Simulation summary

Task: estimate the DFT-PBEsol result for Cs4KCuO2Te (P4/mmm) (at the lattice parameters of Cs4KCuO2Se).
Answer: C33 54.41 GPa, C44 4.27 GPa, Poisson's ratio from the Hill-averaged bulk and shear moduli 0.356, longitudinal sound velocity vl (polycrystalline) 2.850 km s⁻¹, transverse wave speed cT in a polycrystalline solid 1.346 km s⁻¹ and Debye temperature ΘD from the average sound velocity 140.0 K

Q: What does vdW-DF-cx give for SrCu (P6_3/mmc)?
A: The C33 is 47.23 GPa, the C44 is 5.52 GPa, the Poisson's ratio from the Hill-averaged bulk and shear moduli is 0.339, the longitudinal sound velocity vl (polycrystalline) is 3.339 km s⁻¹, the transverse wave speed cT in a polycrystalline solid is 1.649 km s⁻¹ and the Debye temperature ΘD from the average sound velocity is 179.0 K.

Q: What does DFT-r2SCAN give for Ca2Zn2GeSn (P-6m2)?
A: The C33 is 56.18 GPa, the C44 is 33.84 GPa, the Poisson's ratio from the Hill-averaged bulk and shear moduli is 0.201, the longitudinal sound velocity vl (polycrystalline) is 4.604 km s⁻¹, the transverse wave speed cT in a polycrystalline solid is 2.816 km s⁻¹ and the Debye temperature ΘD from the average sound velocity is 323.6 K.

Task: estimate the DFT-HSE06 result for LaLuNi4Ga2 (P-6m2).
Answer: C33 126.3 GPa, C44 25.17 GPa, Poisson's ratio from the Hill-averaged bulk and shear moduli 0.330, longitudinal sound velocity vl (polycrystalline) 4.136 km s⁻¹, transverse wave speed cT in a polycrystalline solid 2.086 km s⁻¹ and Debye temperature ΘD from the average sound velocity 271.5 K

Q: What does DFT-PBEsol give for RhCo2Ni2Al5 (P4/mmm)?
A: The C33 is 257.0 GPa, the C44 is 133.3 GPa, the Poisson's ratio from the Hill-averaged bulk and shear moduli is 0.282, the longitudinal sound velocity vl (polycrystalline) is 6.909 km s⁻¹, the transverse wave speed cT in a polycrystalline solid is 3.809 km s⁻¹ and the Debye temperature ΘD from the average sound velocity is 554.4 K.

Q: What does DFT-HSE06 give for Sr4ZnCdSn4O2S12 (P-4)?
A: The C33 is 75.54 GPa, the C44 is 15.81 GPa, the Poisson's ratio from the Hill-averaged bulk and shear moduli is 0.296, the longitudinal sound velocity vl (polycrystalline) is 4.169 km s⁻¹, the transverse wave speed cT in a polycrystalline solid is 2.243 km s⁻¹ and the Debye temperature ΘD from the average sound velocity is 252.7 K.

Q: What does DFT-r2SCAN give for Mg4LaGe3 (P4/mmm) (remark: doubtful)?
A: The C33 is 100.6 GPa.

Q: What does DFT-r2SCAN give for NbTi2Si2C5 (P3m1)?
A: The C33 is 317.0 GPa, the C44 is 47.62 GPa, the Poisson's ratio from the Hill-averaged bulk and shear moduli is 0.324, the longitudinal sound velocity vl (polycrystalline) is 8.364 km s⁻¹, the transverse wave speed cT in a polycrystalline solid is 4.271 km s⁻¹ and the Debye temperature ΘD from the average sound velocity is 618.4 K.

Q: What does DFT-HSE06 give for Be2CuScTe4 (I-42m) (at the lattice parameters of Be2CuGaTe4)?
A: The C33 is 93.49 GPa, the C44 is 15.16 GPa, the Poisson's ratio from the Hill-averaged bulk and shear moduli is 0.397, the longitudinal sound velocity vl (polycrystalline) is 4.102 km s⁻¹, the transverse wave speed cT in a polycrystalline solid is 1.692 km s⁻¹ and the Debye temperature ΘD from the average sound velocity is 195.3 K.

Q: What does DFT-HSE06 give for Hf5Ru3 (P4/mmm) (at the lattice parameters of Ti5Ru3)?
A: The C33 is 500.6 GPa, the C44 is 166.8 GPa, the Poisson's ratio from the Hill-averaged bulk and shear moduli is 0.303, the longitudinal sound velocity vl (polycrystalline) is 5.775 km s⁻¹, the transverse wave speed cT in a polycrystalline solid is 3.071 km s⁻¹ and the Debye temperature ΘD from the average sound velocity is 416.1 K.

Task: estimate the DFT-PBEsol result for Pt2Al (P63/mmc).
Answer: C33 350.8 GPa, C44 47.15 GPa, Poisson's ratio from the Hill-averaged bulk and shear moduli 0.394, longitudinal sound velocity vl (polycrystalline) 4.324 km s⁻¹, transverse wave speed cT in a polycrystalline solid 1.807 km s⁻¹ and Debye temperature ΘD from the average sound velocity 249.0 K

Task: estimate the DFT-r2SCAN result for P4Te3 (R-3m).
Answer: C33 13.30 GPa, C44 27.10 GPa, Poisson's ratio from the Hill-averaged bulk and shear moduli 0.243, longitudinal sound velocity vl (polycrystalline) 3.143 km s⁻¹, transverse wave speed cT in a polycrystalline solid 1.830 km s⁻¹ and Debye temperature ΘD from the average sound velocity 211.2 K

Q: What does DFT-PBEsol give for InTlCl6 (R-3)?
A: The C33 is 51.20 GPa, the C44 is 19.83 GPa, the Poisson's ratio from the Hill-averaged bulk and shear moduli is 0.256, the longitudinal sound velocity vl (polycrystalline) is 3.175 km s⁻¹, the transverse wave speed cT in a polycrystalline solid is 1.818 km s⁻¹ and the Debye temperature ΘD from the average sound velocity is 205.4 K.

Q: What does DFT-r2SCAN give for WRu8 (I4/mmm)?
A: The C33 is 483.9 GPa, the C44 is 235.2 GPa, the Poisson's ratio from the Hill-averaged bulk and shear moduli is 0.276, the longitudinal sound velocity vl (polycrystalline) is 6.522 km s⁻¹, the transverse wave speed cT in a polycrystalline solid is 3.629 km s⁻¹ and the Debye temperature ΘD from the average sound velocity is 501.4 K.

Q: What does DFT-r2SCAN give for TlInF6 (R-3)?
A: The C33 is 68.35 GPa, the C44 is 34.71 GPa, the transverse wave speed cT in a polycrystalline solid is 1.713 km s⁻¹ and the Debye temperature ΘD from the average sound velocity is 229.0 K.

Q: What does DFT-HSE06 give for ZnAl4As4Se (R3m)?
A: The C33 is 143.6 GPa, the C44 is 36.04 GPa, the Poisson's ratio from the Hill-averaged bulk and shear moduli is 0.262, the longitudinal sound velocity vl (polycrystalline) is 5.648 km s⁻¹, the transverse wave speed cT in a polycrystalline solid is 3.208 km s⁻¹ and the Debye temperature ΘD from the average sound velocity is 373.4 K.

Task: estimate the DFT-PBEsol result for YSb2O4Cl (P4/mmm).
Answer: C33 103.6 GPa, C44 27.88 GPa, Poisson's ratio from the Hill-averaged bulk and shear moduli 0.270, longitudinal sound velocity vl (polycrystalline) 5.028 km s⁻¹, transverse wave speed cT in a polycrystalline solid 2.822 km s⁻¹ and Debye temperature ΘD from the average sound velocity 377.6 K

Q: What does DFT-PBEsol give for NbAu4 (I4/m)?
A: The C33 is 217.1 GPa, the C44 is 42.96 GPa, the Poisson's ratio from the Hill-averaged bulk and shear moduli is 0.421, the longitudinal sound velocity vl (polycrystalline) is 3.672 km s⁻¹, the transverse wave speed cT in a polycrystalline solid is 1.359 km s⁻¹ and the Debye temperature ΘD from the average sound velocity is 178.8 K.

Q: What does DFT-PBEsol give for SrCa3Mg4 (P4/mmm)?
A: The C33 is 34.07 GPa, the C44 is 23.84 GPa, the Poisson's ratio from the Hill-averaged bulk and shear moduli is 0.254, the longitudinal sound velocity vl (polycrystalline) is 4.689 km s⁻¹, the transverse wave speed cT in a polycrystalline solid is 2.692 km s⁻¹ and the Debye temperature ΘD from the average sound velocity is 281.9 K.

Task: estimate the DFT-PBEsol result for Cr8N (P4_2/mnm).
Answer: C33 492.2 GPa, C44 113.0 GPa, Poisson's ratio from the Hill-averaged bulk and shear moduli 0.313, longitudinal sound velocity vl (polycrystalline) 7.728 km s⁻¹, transverse wave speed cT in a polycrystalline solid 4.034 km s⁻¹ and Debye temperature ΘD from the average sound velocity 610.8 K

Q: What does DFT-PBEsol give for Nb2AlN (P63/mmc)?
A: The C33 is 352.9 GPa, the C44 is 156.5 GPa, the Poisson's ratio from the Hill-averaged bulk and shear moduli is 0.259, the longitudinal sound velocity vl (polycrystalline) is 7.292 km s⁻¹, the transverse wave speed cT in a polycrystalline solid is 4.158 km s⁻¹ and the Debye temperature ΘD from the average sound velocity is 574.4 K.

Q: What does HSE06+D3 give for AlPGeS (P3m1) (at the lattice parameters of AlPSiS)?
A: The C33 is 29.39 GPa, the C44 is 4.07 GPa and the Poisson's ratio from the Hill-averaged bulk and shear moduli is 0.277.

Task: estimate the DFT-r2SCAN result for SnNi3 (I4/mmm).
Answer: C33 241.6 GPa, C44 86.92 GPa, Poisson's ratio from the Hill-averaged bulk and shear moduli 0.334, longitudinal sound velocity vl (polycrystalline) 5.339 km s⁻¹, transverse wave speed cT in a polycrystalline solid 2.666 km s⁻¹ and Debye temperature ΘD from the average sound velocity 383.0 K

Task: estimate the AM05 result for CsGeO6Br (P312).
Answer: C33 66.36 GPa, C44 12.81 GPa, Poisson's ratio from the Hill-averaged bulk and shear moduli 0.297, longitudinal sound velocity vl (polycrystalline) 4.565 km s⁻¹, transverse wave speed cT in a polycrystalline solid 2.453 km s⁻¹ and Debye temperature ΘD from the average sound velocity 321.9 K